- pristine ruthenium (0001) substrate, surface Ru atom (bonded to 9 Ru, and to C of the adsorbate; 0.1 Å above the adsorbate-free surface's top heavy atom) beside the adsorbed product of the step Cu(acac)2 → Cu(acac)* + acac*, θ = 0.99 nm⁻²: PBEsol ΔSCF on r²SCAN+rVV10 geometries (remark: its lab check passed, but had no case like this; the product may have lower forms) E_B(Ru 3d5/2) (E_F = 0, calibrated to one experimental line) 279.76 eV, Ru 3d5/2 BE shift from the substrate signal -0.23 eV
- clean RuAl(110), surface Ru atom (bonded to 6 Al and 4 Ru, and to 2 Cl of the adsorbate; 0.2 Å above the adsorbate-free surface's top heavy atom) beside reacted NbCl5 (split into Cl3Nb (on Al and Ru) and 2 × Cl (on Al and Ru)), θ = 1.00 nm⁻²: r²SCAN ΔSCF on r²SCAN+rVV10 geometries (remark: its lab check passed, but had no case like this; its calibration, in a metal, may not carry over; other products may be lower) E_B(Ru 3d5/2) (E_F = 0, calibrated to one experimental line) 278.84 eV